RhCl(PF₃)* → RhCl* + PF₃* on Rh(111) precovered with 6.0 N atoms/nm², cell cross-section 1.01 nm^2
functional: rev-vdW-DF2
remark: this method missed its lab check on clean surfaces' barriers; the layer rearranges into a lower form than its reference; the layer has a lower arrangement that the search missed
reverse barrier height, E_b,rev, from products at infinite separation on the surface: 1.25 eV

reduced-density amorphous InGaZnO₄ (ρ = 5.24 g cm⁻³), O atom (bonded to 2 In, 1 Ga and 1 Zn at 1.93 to 2.27 Å), non-defective cell, melt-quench realization 2
functional: HSE06 on r2SCAN geometries
remark: such values missed their lab check; a learned potential made the glass
C_Q(¹⁷O): 2.87 MHz